When the reaction AlH3F* → AlH3* + F* on W(110) is calculated with rev-vdW-DF2, the Al-F distance in the transition state (breaking bond) is 3.49 Å, the magnitude of the transition state's imaginary frequency (rigid slab) is 95 cm-1, the net Bader charge on the adsorbate in the transition state is -0.81 e and the zero-point correction to the forward barrier is -0.05 eV.
We ran rev-vdW-DF2 on the elementary step Al(C2H5)2F* → Al(C2H5)2* + F* at the Al/Ir-terminated (110) surface of IrAl and found that its Al-F distance in the transition state (breaking bond) is 3.01 Å, its magnitude of the transition state's imaginary frequency (rigid slab) is 70 cm-1, its net Bader charge on the adsorbate in the transition state is -0.21 e and its zero-point correction to the forward barrier is -0.07 eV.
We ran rev-vdW-DF2 on AlF_ads → Al_ads + F_ads on the (111) surface of iridium and found that its Al-F distance in the transition state (breaking bond) is 3.56 Å, its magnitude of the transition state's imaginary frequency (rigid slab) is 95 cm-1, its net Bader charge on the adsorbate in the transition state is 0.67 e and its zero-point correction to the forward barrier is -0.02 eV.
We ran rev-vdW-DF2 on Al(CH3)F* → Al(CH3)* + F* on Mo(110) and found that its Al-F distance in the transition state (breaking bond) is 2.33 Å, its magnitude of the transition state's imaginary frequency (rigid slab) is 150 cm-1, its net Bader charge on the adsorbate in the transition state is -0.21 e and its zero-point correction to the forward barrier is -0.02 eV.
When the elementary step AlF2* → AlF* + F* at the Al/Co-terminated (110) surface of CoAl is calculated with rev-vdW-DF2, the Al-F distance in the transition state (breaking bond) is 2.69 Å, the magnitude of the transition state's imaginary frequency (rigid slab) is 136 cm-1, the net Bader charge on the adsorbate in the transition state is -0.04 e and the zero-point correction to the forward barrier is -0.02 eV.
We ran rev-vdW-DF2 on the elementary step AlH(CH3)F* → AlH(CH3)* + F* at the Al/Rh-terminated (110) surface of RhAl (remark: the saddle has no imaginary mode on a rigid slab) and found that its Al-F distance in the transition state (breaking bond) is 3.17 Å, its net Bader charge on the adsorbate in the transition state is -0.01 e and its zero-point correction to the forward barrier is -0.03 eV.
We ran rev-vdW-DF2 on the surface reaction Al(N(CH3)2)F(ads) → Al(N(CH3)2)(ads) + F(ads) on Al3Ti(110) with Al termination and found that its Al-F distance in the transition state (breaking bond) is 3.42 Å, its magnitude of the transition state's imaginary frequency (rigid slab) is 107 cm-1, its net Bader charge on the adsorbate in the transition state is -1.45 e and its zero-point correction to the forward barrier is -0.03 eV.
When loss of one F atom from adsorbed AlCl2F to the surface, forming AlCl2* and F*, on Al-terminated Al3Ta(110) is calculated with rev-vdW-DF2, the Al-F distance in the transition state (breaking bond) is 2.55 Å, the magnitude of the transition state's imaginary frequency (rigid slab) is 108 cm-1, the net Bader charge on the adsorbate in the transition state is -1.30 e and the zero-point correction to the forward barrier is -0.03 eV.